Computed values

- NiIr5Si4 in P-3m1: DFT (r2SCAN) cell volume per atom 14 Å3/atom
- Ni$_{2}$Mn$_{5}$O$_{12}$ in P$\bar{1}$, No. 2: DFT-PBE energy above the lowest-energy combination of other phases 26 meV/atom, cohesive energy 4.98 eV/atom